## diamond cubic silicon [Fd3̄m], magnesium substitutional (Mg_Si), charge 0, spin 1, about C3v symmetry, nucleus: Si with 3 Si at 2.33 Å and 1 Mg at 2.49 Å, 4.18 Å from the atom with the most spin
r2SCAN on HSE06 geometries results
spin density integrated over the atom's Voronoi cell: 0.010 electrons